Within HSE06, Si6 Ta1 Ti2 (C222, no. 21) (remark: doubtful: it includes the strain energy of another functional's geometry) is found to have a formation energy from the elements of -0.6 eV atom⁻¹.
a (110)-oriented Np1 Te1 surface (Pm3̄m, no. 221) (10.4 Å film) was studied in PBEsol, where its magnetic moment equals 2.4 Bohr magnetons per atom.
Within PBEsol, a neutral Nb-on-Rh antisite defect in Nb3 Rh1 (P4/mmm, no. 123) (32-atom cell, Nb-rich) is found to have an energy of formation of -0.5 eV.
The (100) surface of HfPtNiZn (I-4m2) (4.0 Å film) was studied in PBEsol, where its surface formation energy equals 2.0 J/m^2.
Within r2SCAN-L, a (010)-oriented Ag1 Se3 Sn2 surface (Immm, no. 71) (5.7 Å film) is found to have an electron work function of 4.7 eV.
Within r2SCAN, B3 C1 Hf4 (Pm3̄m, no. 221) is found to have an electronic density of states near the Fermi level (within about 0.4 eV) of 0.430 states/eV per atom.
A substitutional In impurity at the Ga site (site 1 of 4) in Ga4 P1 Sb3 (R3m, no. 160) (1 in 16) was studied in PET-OMAD-S (machine-learned potential), where its substitution energy E_sub equals 0.5 eV.
The (100) surface of MnFe7 (Cmmm) (4.2 Å film) was studied in HSE06, where its calculated band gap equals 0.0 eV.
Within r2SCAN+rVV10, a (112̄0)-oriented Ga1 Si1 Sr1 surface (P6̄m2, no. 187) (10.4 Å film) is found to have a calculated band gap of 0.0 eV.
Within r2SCAN, Li substituting for Cu in gamma-TiCu (P4/nmm) (12.5% Li) is found to have an electronic density of states near the Fermi level (within about 0.4 eV) of 0.574 states/eV per atom.
a (001)-oriented Co1 Ge1 Mo1 surface (Pnma, no. 62) (13.9 Å film) was studied in r2SCAN+rVV10, where its electronic density of states near the Fermi level (within about 0.2 eV) equals 0.836 states/eV per atom.
Within LDA, the (10-11) surface of Ni2Se3 (R-3c) (5.0 Å film) is found to have an electronic density of states near the Fermi level (within about 0.2 eV) of 0.774 states/eV per atom.
Within HSE06, MnFe2Ni3 (P4/nmm) is found to have an electronic density of states near the Fermi level (within about 0.4 eV) of 0.424 states/eV per atom, a spin polarization near the Fermi level of -53.79 % and a largest local spin magnetic moment μ_spin of 3.728 μB.
Within sX-LDA, a (110)-oriented Ag2 As2 Si1 surface (I4̄2d, no. 122) (9.6 Å film) is found to have an EA of 4.1 eV.
Within r2SCAN, Au1 Ca5 Zn4 (P4/mmm, no. 123) is found to have a formation energy from the elements of -0.3 eV atom⁻¹.
Within r2SCAN+rVV10, a (010)-oriented Al4 Nb1 Ni2 Ru3 surface (Amm2, no. 38) (8.4 Å film) is found to have an electron work function of 4.9 eV.
A substitutional N impurity at the O site (site 2 of 6) in Mo1 O8 W2 (Amm2, no. 38) (6.25% N) was studied in LDA, where its electronic density of states near the Fermi level (within about 0.4 eV) equals 0.209 states/eV per atom.
Within r2SCAN, a substitutional Nb impurity at the Fe site in Al1 Fe1 (Pm3̄m, no. 221) (1 in 16) (remark: doubtful) is found to have an a of 2.949 angstrom, a doped-site bond distance d_avg, averaged over the 8 nearest neighbours of 2.727 angstrom and a ΔV/V (per-atom volumes) of 10.73 %.
Ag2 Cl3 Na1 (I4/mmm, no. 139) was studied in PBEsol, where its lowest Γ-point phonon frequency excluding acoustic modes (imaginary reported as negative) equals 31.41 cm^-1.
Within HSE06+D3, Ca1 Cl1 O1 (C2/m, no. 12) is found to have a cell volume per atom of 20 Å³ per atom.
Within PBE0@PBE, huanzalaite (MgWO₄) is found to have a calculated band gap of 5.8 eV. When it is measured, the band gap is 4.06 eV (wolframite, direct, optical absorption).
Within HSE06, a neutral Ni-on-Si antisite defect (site 2 of 2) in Ni1 Si3 Zr2 (Fmmm, no. 69) (24-atom cell) is found to have an electronic density of states near the Fermi level (within about 0.4 eV) of 0.328 states/eV per atom.
Co1 Fe2 Ni2 (R3̄m, no. 166) was studied in PET-OMat-S (machine-learned potential), where its formation energy from the elements equals 0.0 eV atom⁻¹.
A neutral S-on-Se antisite defect in Al1 P1 S2 Se2 (P222, no. 16) (24-atom cell, from the pure elements) was studied in HSE06+D3(BJ) (remark: doubtful: it includes the strain energy of another functional's geometry), where its energy of formation equals -0.5 eV.